Simulation summary

1. low-density amorphous structure of InGaZnO₄ at 5.53 grams per cubic centimetre, Ga atom (bonded to 4 O; 3.74 Å from the defect) at interstitial H (charge +1; as a hydroxyl; nearest metals Zn at 2.5 Å, Ga at 2.5 Å, Zn at 2.5 Å, Ga at 2.7 Å and Zn at 3.0 Å): r²SCAN (remark: such values missed their lab check; a learned potential made the glass) nuclear quadrupole coupling constant C_Q of ⁷¹Ga 21.7 MHz, EFG tensor asymmetry 0.55
2. amorphous In-Ga-Zn-O (In:Ga:Zn = 1:3:2), Ga atom (bonded to 5 O; 3.36 Å from the defect) at interstitial H (charge -1; as H on metal; nearest metals In at 1.8 Å, Ga at 2.7 Å, Ga at 2.7 Å, Zn at 2.8 Å and Zn at 2.9 Å): r²SCAN (remark: such values missed their lab check; a learned potential made the glass; usually not the lowest form at this charge) nuclear quadrupole coupling constant C_Q of ⁷¹Ga 7.3 MHz, EFG tensor asymmetry 0.48